When (Si2O)≡P in place of (Si2O)≡Si• near the HfSiO₄/Si(001) interface (depth 0.7 Å in the Si, upper (001) face against HfSiO₄, interface 1) is calculated with HSE06 (remark: one site in one model; not checked against measurements), the passivation reaction energy (negative if exothermic) exchanging atoms with black P and Si (Fermi level at mid-gap of Si) is -0.52 eV.